Calculated properties

When Ba3Nb2TiO9 in P-3m1 is calculated with r2SCAN-L, the density of electronic states g(E) within roughly 0.4 eV on either side of the Fermi level is 0.258 states/eV per atom. When a Cu-on-Zn substitution in Ag1 Mg1 Se4 Zn2 in I-42m, #121 (substitution level 1/8) is calculated with DFT-HSE06, the density of electronic states g(E) within roughly 0.4 eV on either side of the Fermi level is 0.478 states/eV per atom. We ran r2SCAN+D3(BJ) on Te2 V1 in P-6m2, #187 and found that its density of electronic states g(E) within roughly 0.4 eV on either side of the Fermi level is 0.404 states/eV per atom, its spin polarisation of the electronic states near the Fermi level is 59.86 % and its largest on-site spin moment is 1.363 Bohr magnetons. When a neutral vacancy on the Zr sublattice in N3 Ti2 Zr1 in I4/mmm, #139 (supercell of 30 atoms) is calculated with DFT-PBEsol, the density of electronic states g(E) within roughly 0.4 eV on either side of the Fermi level is 0.336 states/eV per atom. We ran DFT-HSE06 on a Ga-on-Sn substitution in Cr1 Se4 Sn1 Zn1 in Imma, #74 (substitution level 1/4) and found that its density of electronic states g(E) within roughly 0.4 eV on either side of the Fermi level is 0.212 states/eV per atom, its spin polarisation of the electronic states near the Fermi level is 39.27 %, its net magnetic moment of the simulation cell (spin only) is 11.16 Bohr magnetons and its largest on-site spin moment is 3.155 Bohr magnetons. We ran HSE03 on a Cu-on-Ti substitution (15-fold site) in Ge3 Ti5 in P63/mcm, #193 (substitution level 1/20) and found that its density of electronic states g(E) within roughly 0.4 eV on either side of the Fermi level is 0.484 states/eV per atom. We ran DFT-HSE06 on a Si-on-Ge substitution (9-fold site) in Ge4 La1 Rh6 in P-6m2, #187 (dopant: Si, 25%) and found that its density of electronic states g(E) within roughly 0.4 eV on either side of the Fermi level is 0.271 states/eV per atom. When B2 C1 Co2 Y1 in I4/mmm, #139 is calculated with OFR2, the density of electronic states g(E) within roughly 0.4 eV on either side of the Fermi level is 0.824 states/eV per atom. We ran rev-vdW-DF2 on a neutral vacancy on the Se sublattice (site 2 of 5) in Se5 Ta1 Te3 W3 in P3m1, #156 (supercell of 48 atoms) (remark: doubtful: the cells may differ in a second way, such as a distortion that only some of them made, so their differences needn't come from the stated change) and found that its density of electronic states g(E) within roughly 0.4 eV on either side of the Fermi level is 0.309 states/eV per atom. We ran DFT-r2SCAN on Au1 Si1 V6 in Pm-3, #200 and found that its density of electronic states g(E) within roughly 0.4 eV on either side of the Fermi level is 1.018 states/eV per atom, its spin polarisation of the electronic states near the Fermi level is -1.16 % and its largest on-site spin moment is 0.420 Bohr magnetons. When a Pb-on-Sn substitution in In6 Sn1 in R-3, #148 (substitution level 1/5) is calculated with DFT-HSE06 (remark: doubtful), the density of electronic states g(E) within roughly 0.4 eV on either side of the Fermi level is 0.471 states/eV per atom. We ran DFT-r2SCAN on Lu substituting for Y in Y2RuNi in P4/mmm (1 in 16) and found that its density of electronic states g(E) within roughly 0.4 eV on either side of the Fermi level is 0.442 states/eV per atom. When neutral H at an interstitial site in Ag1 Au1 Pt2 Sc4 in R-3m, #166 (supercell of 32 atoms) is calculated with SOGGA, the density of electronic states g(E) within roughly 0.4 eV on either side of the Fermi level is 0.721 states/eV per atom. When a Tl-on-Al substitution (4-fold site) in Al3 La2 Pd4 Zn1 in C222, #21 (substitution level 1/9) is calculated with mBEEF, the density of electronic states g(E) within roughly 0.4 eV on either side of the Fermi level is 0.640 states/eV per atom. When As3 Rh6 Sb1 Sr1 in P-6m2, #187 is calculated with optB88-vdW, the density of electronic states g(E) within roughly 0.4 eV on either side of the Fermi level is 0.525 states/eV per atom. When a Pb-on-Mo substitution in Fe4 Mo1 Pt1 in F-43m, #216 (substitution level 1/4) is calculated with DFT-PBEsol (remark: doubtful), the density of electronic states g(E) within roughly 0.4 eV on either side of the Fermi level is 0.847 states/eV per atom, the spin polarisation of the electronic states near the Fermi level is -0.75 %, the net magnetic moment of the simulation cell (spin only) is 28.02 Bohr magnetons and the largest on-site spin moment is 1.899 Bohr magnetons. We ran r2SCAN-L on a Si-on-Al substitution (next to 8 Ag and 4 Al) in Ag5 Al3 in P-4m2, #115 (substitution level 1/12) and found that its density of electronic states g(E) within roughly 0.4 eV on either side of the Fermi level is 0.294 states/eV per atom. We ran r2SCAN-L on neutral antisite Sn on the Ag sublattice in Ag2 Pd9 Sn1 in P4/mmm, #123 (supercell of 24 atoms) and found that its density of electronic states g(E) within roughly 0.4 eV on either side of the Fermi level is 0.785 states/eV per atom. We ran DFT-PBEsol on a neutral vacancy on the Co sublattice (site 1 of 4) in Co8 Nb1 Ta2 Ti1 in Pmm2, #25 (supercell of 24 atoms) and found that its density of electronic states g(E) within roughly 0.4 eV on either side of the Fermi level is 1.413 states/eV per atom, its spin polarisation of the electronic states near the Fermi level is -3.48 %, its net magnetic moment of the simulation cell (spin only) is 1.824 Bohr magnetons and its largest on-site spin moment is 0.270 Bohr magnetons. We ran DFT (LDA) on a Sn-on-Sb substitution in Sb1 Sc2 Se1 in Pnma, #62 (substitution level 1/8) and found that its density of electronic states g(E) within roughly 0.4 eV on either side of the Fermi level is 0.503 states/eV per atom. We ran BEEF-vdW on a Ti-on-vanadium substitution (next to 8 V) in Co1 V7 in Im-3m, #229 (substitution level 1/28) and found that its density of electronic states g(E) within roughly 0.4 eV on either side of the Fermi level is 1.395 states/eV per atom. When a neutral Al vacancy (next to 2 Al and 10 Pt) in Pt11Al5 in P2/m (32-atom cell) is calculated with DFT-r2SCAN, the density of electronic states g(E) within roughly 0.4 eV on either side of the Fermi level is 0.440 states/eV per atom. When a neutral Cu vacancy (site 1 of 2) in Y5ScCu4 in P4/mmm (40-atom cell) is calculated with BEEF-vdW, the density of electronic states g(E) within roughly 0.4 eV on either side of the Fermi level is 1.069 states/eV per atom. When a Zr-on-Ta substitution (site 2 of 4) in As1 Nb4 P7 Ta4 in Cm, #8 (substitution level 1/8) is calculated with DFT-r2SCAN, the density of electronic states g(E) within roughly 0.4 eV on either side of the Fermi level is 0.300 states/eV per atom.